Computed values

## Mg3Hg2Te5 [R3m]
r2SCAN results
theoretical smallest direct gap: 0.792 eV

## Pb₂MgGe₂S₅ [R3m]
HSE06 results
theoretical smallest direct gap: 0.928 eV
hole mass (harmonic mean over directions): 0.188 m_e

## TiLa₂SrO₆ [C2/m]
r²SCAN0 results
theoretical smallest direct gap: 5.965 eV

## Au₂GeSSe₂ [Cmc2₁]
HSE06 results
remark: doubtful: it relaxed to a cell whose proportions differ from the given one's by over 8%
theoretical smallest direct gap: 2.075 eV